Simulation summary

Cu (fcc) sigma-7 (321)[-111] symmetric tilt grain boundary with P solute, lowest-energy site, one solute atom per 0.96 nm² / DFT-r2SCAN / shortest P–Cu interatomic distance involving the solute: 2.27 angstrom / QTAIM charge of the P solute: -0.57 e / P solute Voronoi volume: 10.9 Å³